Computed values

Compound; Case; Theory; Remark; Result
amorphous SiO2 surface with a free OH density of 1.4 nm⁻²; one impact of a neutral 25 eV Ne atom, incidence: normal, impact parameters: 0.34 Å (O, 0.6 Å deep) and 1.46 Å (Si, 1.2 Å deep), slab temperature: 0 K, depth origin: topmost host atom, positive downward; r²SCAN molecular dynamics; "the total energy wasn't well conserved; one trajectory, not a mean; a learned potential made the glass"; "kinetic energy of the substrate at t = 0.8 fs 0.00 eV; kinetic energy of the substrate at t = 5.1 fs 0.00 eV; kinetic energy of the substrate at t = 9.4 fs 0.24 eV; kinetic energy of the substrate at t = 13.6 fs 6.85 eV; kinetic energy of the substrate at t = 16.9 fs 15.86 eV; kinetic energy of the substrate at t = 29.6 fs 10.99 eV"
β-Si3N4(0001) with Si–H and NH densities of 6.0 and 6.0 nm⁻²; one impact of a neutral 50 eV Ar atom, normal incidence, impact parameters 0.10 Å to H (0.6 Å above the surface) and 0.53 Å to N (0.2 Å below), slab at 0 K, depth measured from the topmost host atom, positive inward; r²SCAN molecular dynamics; one trajectory, not a mean; "kinetic energy of the substrate at t = 0.8 fs 0.00 eV; kinetic energy of the substrate at t = 5 fs 0.00 eV; kinetic energy of the substrate at t = 9.2 fs 0.03 eV; kinetic energy of the substrate at t = 13.4 fs 1.35 eV; kinetic energy of the substrate at t = 16.6 fs 5.99 eV; kinetic energy of the substrate at t = 18.1 fs 7.35 eV"
Si(100)-(2×1), with one Br on each dimer atom; one impact of a neutral 5 eV Cl atom, incident along the normal, on a line that passes 0.93 Å from Br 2.1 Å above the top and 0.70 Å from Si at the top, slab at 0 K, depths below the host's highest atom, negative above it; r²SCAN molecular dynamics; one trajectory, not a mean; "kinetic energy of the substrate at t = 1.3 fs 0.00 eV; kinetic energy of the substrate at t = 13 fs 0.00 eV; kinetic energy of the substrate at t = 24.7 fs 0.01 eV; kinetic energy of the substrate at t = 36.6 fs 0.05 eV; kinetic energy of the substrate at t = 47.3 fs 0.73 eV; kinetic energy of the substrate at t = 56.3 fs 2.02 eV"
monolayer of MoS2; one impact of a neutral 50 eV Ar atom, incident at 75° from the normal, on a line that passes 1.18 Å from S at the top and 0.63 Å from S at the top, slab at 0 K, depths below the host's highest atom, negative above it; r²SCAN molecular dynamics; one trajectory, not a mean; "kinetic energy of the substrate at t = 122 fs 1.91 eV; kinetic energy of the substrate at t = 165.6 fs 3.40 eV; kinetic energy of the substrate at t = 205.8 fs 2.03 eV"